Simulation summary

Measurements on NbN (δ, cubic, Fm-3m) at ambient pressure find a band gap of 0 eV (a metal, no gap). We ran GGA-PBE on δ-NbN (at 8 GPa) and found that its calculated band-gap energy is 0.0 eV. When zinc-blende SiGe [F4̄3m] is calculated with SCAN, the atomic volume is 21 Å^3/atom. When ScB₃P₄ [R3m] (at 3 GPa) is calculated with GFN1-xTB (tight binding), the atomic volume is 13 Å^3/atom. We ran MS2 on InGa₃Se₃S [P3m1] and found that its calculated minimum direct band gap is 1.085 eV. We ran GGA-PBE on TiZr₂SiO₈ [Cmm2] (remark: without LO-TO splitting) and found that its highest-frequency Γ mode without LO–TO splitting is 789 cm-1. When Hf2TiMoSi4 [Pm] is calculated with GGA-PBE, the formation energy per atom is -0.6 eV per atom. We ran GGA-PBEsol on K2Na2OI2 [I4/mmm] (+2.4% biaxial strain in the (001) plane) and found that its mean in-plane stress (negative in compression) is 0.650 GPa. We ran GGA-PBE on B₂AlN₃ [I4̄m2] and found that its C33 is 593.0 GPa and its C44 is 241.0 GPa.